First-principles data

Within rev-vdW-DF2, the band of the bend of OH bonded to two Hf (mixed with the antisymmetric Hf-O stretch of O bonded to three Hf; the 4th highest in wavenumber of 4 such; one mode per cell) at the reacting site after the step O-H* + O-HfCl3* → (O)2HfCl2* + HCl (earlier: HfCl4 binds at O-H and loses Cl as HCl; one surface proton had also moved) on hydroxyl-covered monoclinic HfO2(001) with 7.6 bridged OH groups per nm² (1.1 nm² supercell) (remark: not checked against measurements; the product may have lower forms) is found to have an IR intensity per cell from the dynamic dipole normal to the surface of 15 km/mol.

BF3 on Rh(100) was studied in r2SCAN+rVV10//rev-vdW-DF2 (remark: the same calculation in rev-vdW-DF2 missed its lab check on binding energies), where its harmonic Gibbs free energy of adsorption at 10 Pa and 200 °C equals 0.70 eV, its harmonic Gibbs free energy of adsorption at 10 Pa and 300 °C equals 0.90 eV and its harmonic Gibbs free energy of adsorption at 10 Pa and 400 °C equals 1.10 eV.

Within r2SCAN+rVV10, the reaction Zn(C2H5)2(g) → ZnC2H5* + C2H5* (dissociative adsorption; ZnC2H5 goes to the As atom and C2H5 to the In atom) at two bonded surface atoms (bare In and bare As) on clean InAs(110) (1.57 nm² cell) is found to have a length of the newly formed Zn-As bond in the product of 2.32 Å and a length of the newly formed C-In bond in the product of 2.20 Å.

the reaction Ru(Me-amd)2* → Ru(CH3NC(CH3)NCH2)(Me-amd)* + H* on Ru(10-15) (Me-amd: N,N'-dimethylacetamidinate) was studied in rev-vdW-DF2 (remark: this method puts whole depositions too far uphill), where its reaction energy with each species adsorbed separately equals -0.16 eV.